Simulation summary

## La5IrGa2 (Pbam)
r²SCAN results
elastic shear modulus: 17.5 GPa
Young's modulus of elasticity: 46.8 GPa
Poisson's ratio ν: 0.34
volumetric mass density: 7.16 g/cc
modulus of hydrostatic compression: 46.0 GPa
elastic anisotropy (universal index): 0.93

## Ca2AlSi (Amm2)
r²SCAN results
lightness (L*): 73
CIELAB a*: 6
CIELAB b*: 4
colour coordinate C* (CIELAB): 7

## KMgUCl6 (P-31c)
r²SCAN+U results
electron effective mass in the ab plane: 7.4 mₑ

## K2SrNi(NO2)6 (Fm-3)
r²SCAN+U results
width of the fully spin-polarized energy window below the VBM: 0.98 eV
energy separation between the spin-up and spin-down conduction band minima: 0.09 eV

## Ag2F3 (C2/c)
r²SCAN results
elastic shear modulus: 12.2 GPa
Young's modulus of elasticity: 34.0 GPa
Poisson's ratio ν: 0.39
volumetric mass density: 6.20 g/cc
modulus of hydrostatic compression: 40.5 GPa
elastic anisotropy (universal index): 2.3

## Sc4Rh3 (R-3m)
r²SCAN results
average Bader volume per Sc atom: 11.6 Å³
average Bader volume per Rh atom: 27.9 Å³

## LiGeBO4 (I-4)
r²SCAN + spin-orbit coupling results
r2SCAN-calculated gap including spin-orbit effects: 5.51 eV

## FeNi2Al4 (R-3m)
r²SCAN results
lightness (L*): 77
CIELAB a*: 0.00
CIELAB b*: 13
colour coordinate C* (CIELAB): 13

## C14H28MnN2O12S2 (P-1)
r²SCAN+rVV10 results
shortest H–O bond length: 0.98 angstrom
shortest N–H bond length: 1.03 angstrom
shortest H–C bond length: 1.08 angstrom
nearest-neighbour spacing d(C–C): 1.39 angstrom
shortest O–S bond length: 1.47 angstrom
shortest Mn–O bond length: 2.14 angstrom

## Cs2CuCrS4 (C2/c)
r²SCAN+rVV10 results
ΔE to next VB (same spin): 0.06 eV

## LaCu2PuO2Te2 (P4mm)
r²SCAN results
electron effective mass mn* (density of states): 18 mₑ
effective density of states in the conduction band at 300 K: 2e+21 per cm³
E(next same-spin CB) − E(lowest CB): 0.07 eV
effective mass (holes): 0.94 mₑ
DOS effective mass m*_DOS (holes): 2.6 mₑ
hole effective density of states (Nv) at 300 K: 1.1e+20 per cm³

## NbPd2Pt3 (P21/m)
r²SCAN results
DOS at EF with SOC: 0.56 per eV per atom

## TiV5Mo4 (P4/mmm)
r²SCAN results
average Ti Bader charge: 0.76 e
average V Bader charge: 0.42 e
average Mo Bader charge: -0.72 e

## CuCrTaO6 (P42nm)
r²SCAN+U shifted to the HSE06 gap results
ordinary-ray index of refraction at a wavelength of 589 nm: 3.24
refractive index for 589 nm light polarised parallel to the c-axis: 3.15

## Sr2AgZn3 (Fmmm)
r²SCAN results
absorptive part of the interband relative permittivity at 0.5 eV: 71
absorptive part of the interband relative permittivity at 0.75 eV: 23
absorptive part of the interband relative permittivity at 1 eV: 14
absorptive part of the interband relative permittivity at 1.25 eV: 18
absorptive part of the interband relative permittivity at 1.5 eV: 17
absorptive part of the interband relative permittivity at 2 eV: 7.3

## Co2FeSnO6 (R3)
r²SCAN+U results
electron effective mass in the ab plane: 5.7 mₑ
me* along c: 16 mₑ